First-principles data

When a neutral N vacancy (site 2 of 4) in InGa3N4 (space group P3m1) (32-atom cell, from the pure elements) is calculated with DFT-PBEsol, the formation energy is 3.4 eV.
When a neutral Au-on-Pt antisite in PtAu (space group R-3m) (32-atom cell, Au-rich) is calculated with PET-OMAD-S (machine-learned potential), the formation energy is 0.1 eV.
We ran DFT-r2SCAN on a neutral V(Zr) center in ZrTaNb2N4 (space group P-6m2) (32-atom supercell, elemental reference states) and found that its formation energy is 1.9 eV.
We ran DFT-r2SCAN on a neutral Sn(Ge) center (site 6 of 7) in ordered Sn0.125Ge0.875 (space group R3m) (Sn-rich limit, 32-atom supercell) and found that its formation energy is 0.2 eV.
When a neutral Ru(Al) center in TiRu2Al (space group P4/mmm) (32-atom supercell, elemental reference states) is calculated with DFT-r2SCAN, the formation energy is 2.7 eV.
We ran DFT-r2SCAN on a neutral Sr interstitial in SrAl2Si2 (space group P-3m1) (45-atom cell, from the pure elements) (remark: doubtful: it includes the strain energy of another functional's geometry) and found that its formation energy is 1.7 eV.
We ran PET-OMat-S (machine-learned potential) on a neutral C vacancy (next to 4 Hf and 2 Zr) in Hf3ZrC3N (space group Pmmm) (32-atom cell, from the pure elements) and found that its formation energy is 1.7 eV.
When a neutral Mg(Cu) center in cubic Laves phase MgCu2 (Cu-rich limit, 24-atom supercell) is calculated with SCAN (remark: doubtful: it includes the strain energy of another functional's geometry), the formation energy is 0.8 eV.